{"compound": "MnRhPtAl", "space_group": "F-43m, no. 216", "system": "at the lattice parameters of MnCoPtAl", "method": "DFT (PBEsol)", "remark": "without LO-TO splitting", "highest phonon wavenumber at q = 0 (without LO–TO splitting) [1/cm]": 327}
{"compound": "Hf₃ZrN₄", "space_group": "Cmmm, no. 65", "method": "DFT (PBEsol)", "remark": "without LO-TO splitting", "highest phonon wavenumber at q = 0 (without LO–TO splitting) [1/cm]": 538}
{"compound": "LaYInAl", "space_group": "F-43m, no. 216", "method": "DFT (PBEsol)", "remark": "without LO-TO splitting", "highest phonon wavenumber at q = 0 (without LO–TO splitting) [1/cm]": 209}
{"compound": "Tl₂PdHgCl₆", "space_group": "C2/m, no. 12", "system": "[001]–[010] shear strain: +4.5%", "method": "r2SCAN meta-GGA", "remark": "without LO-TO splitting", "highest phonon wavenumber at q = 0 (without LO–TO splitting) [1/cm]": 353}
{"compound": "NiAu₂Zn", "space_group": "I-4m2, no. 119", "method": "MACE-MPA-0 (machine-learned potential)", "remark": "without LO-TO splitting", "highest phonon wavenumber at q = 0 (without LO–TO splitting) [1/cm]": 157}
{"compound": "Cu₂GeSSe₂", "space_group": "Cmc2₁, no. 36", "method": "DFT (PBEsol)", "remark": "without LO-TO splitting", "highest phonon wavenumber at q = 0 (without LO–TO splitting) [1/cm]": 320}
{"compound": "RbBrCl₂", "space_group": "R-3m, no. 166", "method": "DFT-LDA", "remark": "without LO-TO splitting", "highest phonon wavenumber at q = 0 (without LO–TO splitting) [1/cm]": 285}
{"compound": "CdAl₄N₄Te", "space_group": "R3m, no. 160", "method": "PET-OMAD-S (machine-learned potential)", "remark": "without LO-TO splitting", "highest phonon wavenumber at q = 0 (without LO–TO splitting) [1/cm]": 730}